Calculated properties

At the G0W0@ωB97X-D3(BJ)//ωB97X-D3(BJ) level, gaseous SiMe2(OMe) (name: methoxodimethylsilicon) (remark: not checked against measurements) shows a binding energy of occupied level 1 (counted from the highest, with levels of like energy grouped) of 7.5 eV, a binding energy of occupied level 2 (counted from the highest, with levels of like energy grouped) of 10.6 eV, a binding energy of occupied level 3 (counted from the highest, with levels of like energy grouped) of 10.9 eV, a binding energy of occupied level 4 (counted from the highest, with levels of like energy grouped) of 11.2 eV, a binding energy of occupied level 5 (counted from the highest, with levels of like energy grouped) of 11.6 eV and a binding energy of occupied level 6 (counted from the highest, with levels of like energy grouped) of 11.9 eV.

At the binary-encounter-Bethe (BEB) theory on G0W0 levels//ωB97X-D3(BJ) level, gaseous Ga(NH2)3 (name: triamidogallium) (remark: this method missed its lab check) shows a peak total electron-impact ionization cross section of 11.5 Å².